Calculated properties

r2SCAN meta-GGA predicts that Ba2RhNbO6 in Fm-3m, #225 has an E_f of -2.7 eV/atom.
r²SCAN+rVV10 gives Ge2BN3Cl2 in P321, #150 (NM calculation) a D_calc of 2.75 g cm⁻³ and a cohesive energy (E_coh) of 4.71 eV/atom.
r²SCAN+rVV10 predicts that LaAuS in R-3m has a magnetic moment of 0.0 μ_B/atom.
r²SCAN+U gives Cu2NiCl6 (6 0 -1) in C2/m, #12 a surface energy of 0.1 J m-2.
r2SCAN meta-GGA gives Sc3NbO in Pm-3m a D_calc of 4.66 g cm⁻³, an energy relative to competing phases of 127 meV/atom, a cohesive energy (E_coh) of 5.43 eV/atom and a DOS at EF of 0.88 per eV per atom.
r²SCAN+rVV10 gives PtOF2 in Cmc21, #36 a V/N of 12 A^3/atom.
the RPA on the bulk modulus (on r²SCAN's orbitals) gives Hf2Al5Ge in P-4m2, #115 a bulk modulus in the random-phase approximation of 111 GPa.
r²SCAN+rVV10 predicts that BiScSe3 in Fddd, #70 has a D_calc of 5.84 g cm⁻³, an energy relative to competing phases of 33 meV/atom and a cohesive energy (E_coh) of 4.15 eV/atom.
r²SCAN, calibrated predicts that HfFe4Si2 in Pnnm (element: Fe) has an isomeric shift of the ⁵⁷Fe Mössbauer line of 0.06 mm/s.
HSE06 hybrid DFT predicts that HfSnSe3 in R-3, #148 has a theoretical band-gap energy of 1.0 eV.
r²SCAN+rVV10 predicts that FeGeS2 in Pmn21, #31 has a D_calc of 3.92 g cm⁻³, an energy relative to competing phases of 68 meV/atom and a cohesive energy (E_coh) of 4.15 eV/atom.
r2SCAN meta-GGA predicts that GaTiN2 in R-3m, #166 has a D_calc of 6.34 g cm⁻³, an energy relative to competing phases of 403 meV/atom, a cohesive energy (E_coh) of 5.17 eV/atom and a DOS at EF of 0.40 per eV per atom.